Calculated properties

With DFT (r2SCAN), we obtain for Ba4Ir2O9 in P-3m1 an Ir local moment of 0.80 μ_B.
Calculations on CB electrons in BaAg2GeSe3S in P1 with r2SCAN+SOC (remark: The undoped crystal's own electrons and holes change the coefficient by 10 μV/K or more up to 10¹⁹ per cm³ at 900 K, and the second set's often at heavier doping and lower temperature too. Those values hang on the gap, and on giving electrons and holes the same relaxation time. r2SCAN usually makes a gap too narrow. HSE06 gives these bands a gap of 1.13 eV) yield a thermopower at 300 K for a doping level of 1e+18 cm⁻³ of -417 uV/K, a thermopower at 300 K for a doping level of 1e+19 cm⁻³ of -229 uV/K, a thermopower at 300 K for a doping level of 1e+20 cm⁻³ of -82 uV/K and a thermopower at 300 K for a doping level of 1e+21 cm⁻³ of -36 uV/K.
With DFT (r2SCAN), we obtain for chalcopyrite MgSnP2 (at T = 600 K) a κL,a of 8.3 W/m-K, a κph ∥ b of 8.3 W/m-K and a κL along c of 9.7 W/m-K.
Calculations on Sb2TeS5 in Cmcm with r2SCAN+rVV10 (remark: has imaginary modes) yield a minimum phonon frequency (negative if imaginary) of -203 cm^-1, a frequency of the highest phonon mode of 375 cm^-1 and a highest LO phonon frequency at Γ of 374 cm^-1.